Calculated properties

According to r2SCAN, the point defect V_Zr⁰ in ZrTiSi4 (F222) (36-atom supercell, referenced to the pure elements) (remark: doubtful: it includes the strain energy of another functional's geometry) has a formation energy of 4.16 eV. According to MACE-MPA-0 (machine-learned potential), the point defect O_i⁰ in delta-Pd2Al3 (30-atom supercell, Pd-rich conditions) has a formation energy of -1.83 eV. According to r2SCAN+D3(BJ), the point defect Sb_Te⁰ (3-fold site) in Sb2SeTe2 (R3m) (35-atom supercell, referenced to the pure elements) (remark: doubtful: it includes the strain energy of another functional's geometry) has a formation energy of 0.52 eV. According to r2SCAN, the point defect N_i⁰ in Hf3Zr2N5 (C2/m) (30-atom supercell, referenced to the pure elements) (remark: doubtful) has a formation energy of 2.46 eV. At the PBE level, the point defect Ti_Fe⁰ in LiFeTiO4 (C2) (28-atom supercell, referenced to the pure elements) shows a formation energy of -4.97 eV. At the r2SCAN+rVV10 level, a neutral S vacancy (next to 1 Ge and 2 Si) in SnSiGe2S4Se4 (Pm) (24-atom cell, from the pure elements) (remark: doubtful: it includes the strain energy of another functional's geometry) shows a formation energy of 1.34 eV. According to PBE+D4, the point defect Al_Sb⁰ in cubic AlSb (32-atom supercell, Al-rich conditions) (remark: doubtful: it includes the strain energy of another functional's geometry) has a formation energy of 2.16 eV. At the r2SCAN+SOC level, the point defect N_i⁰ in Mo3Ag (P2/m) (24-atom supercell, Mo-rich conditions) (remark: doubtful: it includes the strain energy of another functional's geometry) shows a formation energy of -0.70 eV. According to WC, the point defect V_N⁰ in wurtzite AlN (P63mc) (-0.5% biaxial (0001) strain, 36-atom supercell, N-rich conditions) (remark: doubtful: it includes the strain energy of another functional's geometry) has a formation energy of 5.98 eV. At the r2SCAN level, the point defect V_K⁰ (6-fold site) in K5Te3 (I4/m) (32-atom supercell, K-rich conditions) (remark: doubtful: it includes the strain energy of another functional's geometry) shows a formation energy of 2.01 eV. According to PBEsol, a neutral Se vacancy (site 1 of 2) in Cd3S2Se (P3m1) (36-atom cell, from the pure elements) (remark: doubtful: it includes the strain energy of another functional's geometry) has a formation energy of 2.91 eV. According to r2SCAN, the point defect In_i⁰ in In2AlN3 (Cmc21) (24-atom supercell, referenced to the pure elements) (remark: doubtful: it includes the strain energy of another functional's geometry) has a formation energy of 8.79 eV. According to MACE-MPA-0 (machine-learned potential), the point defect Al_Ga⁰ in Ag2AlGaS4 (I-4) (32-atom supercell, referenced to the pure elements) has a formation energy of -0.98 eV. At the PBE level, the point defect Ge_N⁰ (site 6 of 8) in GeSi5N8 (Pm) (28-atom supercell, referenced to the pure elements) shows a formation energy of 7.62 eV. At the LDA level, the point defect V_O⁰ (site 5 of 6) in MgZn2O3 (P3m1) (36-atom supercell, referenced to the pure elements) (remark: doubtful: it includes the strain energy of another functional's geometry) shows a formation energy of 5.22 eV. According to PBEsol, the point defect V_O⁰ (next to 3 Si) in SnSi3O8 (Cmmm) (24-atom supercell, referenced to the pure elements) has a formation energy of 6.19 eV. According to PBE, the point defect V_P⁰ (next to 2 Ga and 2 In) in InGa3P2As2 (Pmm2) (32-atom supercell at +1% (001) epitaxial strain ({001} in tetragonal indexing), pure-element chemical potentials) (remark: doubtful: it includes the strain energy of another functional's geometry) has a formation energy of 2.41 eV. At the MACE-MPA-0 (machine-learned potential) level, a neutral La interstitial in La2O3 (C2/m) (under -2.4% of biaxial strain in the (10-10) plane, 30-atom cell, O-rich) shows a formation energy of 12.97 eV. According to PBEsol, the point defect As_i⁰ in CuAu-ordered InAlAs2 (P-4m2) (32-atom supercell, referenced to the pure elements) (remark: doubtful: it includes the strain energy of another functional's geometry) has a formation energy of 2.55 eV. According to PBE, the point defect V_Se⁰ (next to 3 Ti) in a sheet of Ti3SnSe8 (36-atom supercell, referenced to the pure elements) (remark: doubtful: it includes the strain energy of another functional's geometry) has a formation energy of 1.38 eV. At the PBEsol level, the point defect Se_S⁰ (site 2 of 3) in Zn5S3SeTe (Imm2) (30-atom supercell, referenced to the pure elements) shows a formation energy of 0.29 eV. At the PBE level, the point defect P_As⁰ (site 8 of 8) in As4P (Cm) (30-atom supercell, P-rich conditions) (remark: doubtful: it includes the strain energy of another functional's geometry) shows a formation energy of 0.04 eV. At the PBEsol level, a neutral C vacancy (3-fold site) in TaSiC2 (P63mc) (32-atom cell, from the pure elements) shows a formation energy of 1.47 eV. According to PBE, the point defect V_Si⁰ (next to 1 Si and 3 Sn) in SiSn (R3m) (32-atom supercell, Si-rich conditions) has a formation energy of 1.42 eV. According to rev-vdW-DF2, the point defect V_Hf⁰ in HfTiSe4 (P-3m1) (24-atom supercell, referenced to the pure elements) has a formation energy of 6.58 eV. At the PET-OMat-S (machine-learned potential) level, the point defect Ga_As⁰ (site 1 of 5) in Ga4AlAs5 (Cm) (30-atom supercell, referenced to the pure elements) shows a formation energy of 1.92 eV. According to PET-OMat-S (machine-learned potential), the point defect V_Sc⁰ (site 1 of 3) in Sc6InN7 (R-3m) (42-atom supercell, referenced to the pure elements) has a formation energy of 8.98 eV. According to PBE, the point defect V_Na⁰ (site 1 of 2) in Na2Zn3Te4 (P-43m) (36-atom supercell, referenced to the pure elements) has a formation energy of 1.68 eV. At the LDA level, the point defect Bi_Sb⁰ (site 2 of 3) in BiSb3Te6 (Cm) (30-atom supercell, referenced to the pure elements) shows a formation energy of -0.17 eV. According to PET-MAD-S 1.6 (machine-learned potential), the point defect B_i⁰ in FeB-type TiSi (Pnma) (32-atom supercell, Si-rich conditions) has a formation energy of 1.20 eV. At the AM05 level, a neutral Al vacancy in YInAlN3 (P3m1) (24-atom cell, from the pure elements) (remark: doubtful: it includes the strain energy of another functional's geometry) shows a formation energy of 7.03 eV. According to LAK, the point defect V_Mo⁰ (site 2 of 2) in NbWMo2Se8 (Pmm2) (24-atom supercell, referenced to the pure elements) (remark: doubtful: it includes the strain energy of another functional's geometry) has a formation energy of 5.49 eV.